DFT results

[r2SCAN] amorphous form of InGaZnO₄, O atom (bonded to 1 In and 2 Zn at 1.89 to 2.03 Å), defect-free, quenched sample 4 (remark: such values missed their lab check; a learned potential made the glass): ¹⁷O quadrupolar coupling constant C_Q = 5.44 MHz, asymmetry parameter η of the electric field gradient tensor = 0.63
[r2SCAN] non-crystalline In–Ga–Zn oxide with [In]:[Ga]:[Zn] = 1:1:4, O atom (bonded to 1 In, 1 Ga and 1 Zn; to 1 In, 1 Ga and 2 Zn without the defect; 3.06 Å from the defect) at an O vacancy (charge +2; the missing O was bonded to 1 In and 3 Zn; nearest metals Zn at 1.9 Å, Zn at 2.1 Å, In at 2.2 Å, Zn at 2.5 Å and Zn at 3.6 Å) (remark: such values missed their lab check; a learned potential made the glass): ¹⁷O quadrupolar coupling constant C_Q = 3.58 MHz, asymmetry parameter η of the electric field gradient tensor = 0.51
[HSE06 on r2SCAN geometries] a-InZnO (In:Zn = 1:3), O atom (bonded to 1 In and 3 Zn; 3.18 Å from the defect) at interstitial H (charge +1; as a hydroxyl; nearest metals Zn at 2.2 Å, Zn at 2.3 Å, In at 2.7 Å, In at 2.8 Å and Zn at 2.9 Å) (remark: such values missed their lab check; a learned potential made the glass): ¹⁷O quadrupolar coupling constant C_Q = 1.91 MHz
[LAK on r2SCAN geometries] non-crystalline In–Ga–Zn oxide with [In]:[Ga]:[Zn] = 1:3:2, O atom (bonded to 2 Ga and 1 Zn; 3.29 Å from the defect) at interstitial H (charge +1; as a hydroxyl; nearest metals Zn at 2.4 Å, Zn at 2.5 Å, Ga at 2.6 Å, Zn at 2.7 Å and In at 2.7 Å) (remark: such values missed their lab check; a learned potential made the glass; the sign means little, as η is near 1): ¹⁷O quadrupolar coupling constant C_Q = -4.80 MHz
[r2SCAN] amorphous form of Ga₂O₃, O atom (bonded to 3 Ga; 3.43 Å from the defect) at interstitial H (charge +1; as a hydroxyl; nearest metals Ga at 2.3 Å, Ga at 2.4 Å, Ga at 2.4 Å, Ga at 2.8 Å and Ga at 3.0 Å) (remark: such values missed their lab check; a learned potential made the glass): ¹⁷O quadrupolar coupling constant C_Q = 4.34 MHz, asymmetry parameter η of the electric field gradient tensor = 0.10
[LAK on r2SCAN geometries] non-crystalline In–Ga–Zn oxide with [In]:[Ga]:[Zn] = 2:1:2, O atom (bonded to 2 Ga and 2 Zn; 2.35 Å from the defect) at interstitial H (charge -1; as H on metal; nearest metals Ga at 1.7 Å, Ga at 1.8 Å, In at 2.7 Å, Zn at 3.0 Å and Ga at 3.3 Å) (remark: such values missed their lab check; a learned potential made the glass; usually not the lowest form at this charge): ¹⁷O quadrupolar coupling constant C_Q = -1.36 MHz
[r2SCAN with semicore states] amorphous form of In₂O₃, O atom (bonded to 4 In at 2.13 to 2.34 Å), defect-free, quenched sample 1 (remark: such values missed their lab check; a learned potential made the glass): ¹⁷O quadrupolar coupling constant C_Q = -2.07 MHz
[LAK on r2SCAN geometries] amorphous In-Ga-Zn oxide (In:Ga:Zn = 10:1:1), O atom (bonded to 3 In; 3.92 Å from the defect) at interstitial H (charge -1; as H on metal; nearest metals In at 1.7 Å, In at 2.2 Å, Zn at 2.3 Å, Zn at 3.4 Å and In at 3.5 Å) (remark: such values missed their lab check; a learned potential made the glass; usually not the lowest form at this charge; includes a lasting rearrangement of the glass): ¹⁷O quadrupolar coupling constant C_Q = 4.40 MHz
[r2SCAN] amorphous In-Ga-Zn oxide (In:Ga:Zn = 2:1:3), O atom (bonded to 2 In and 1 Zn; to 3 In and 1 Zn without the defect; 3.13 Å from the defect) at an O vacancy (charge 0; the missing O was bonded to 2 In and 2 Zn; nearest metals Zn at 1.6 Å, In at 1.7 Å, In at 2.4 Å, Zn at 2.4 Å and Zn at 3.7 Å) (remark: such values missed their lab check; a learned potential made the glass): ¹⁷O quadrupolar coupling constant C_Q = -4.84 MHz, asymmetry parameter η of the electric field gradient tensor = 0.82
[LAK on r2SCAN geometries] non-crystalline In–Ga–Zn oxide with [In]:[Ga]:[Zn] = 5:1:3, O atom (bonded to 1 Ga and 2 Zn at 1.85 to 1.95 Å), defect-free, quenched sample 2 (remark: such values missed their lab check; a learned potential made the glass): ¹⁷O quadrupolar coupling constant C_Q = 4.24 MHz
[HSE06 on r2SCAN geometries] non-crystalline In–Ga–Zn oxide with [In]:[Ga]:[Zn] = 3:1:2, O atom (bonded to 3 In at 2.03 to 2.14 Å), defect-free, quenched sample 6 (remark: such values missed their lab check; a learned potential made the glass): ¹⁷O quadrupolar coupling constant C_Q = 5.33 MHz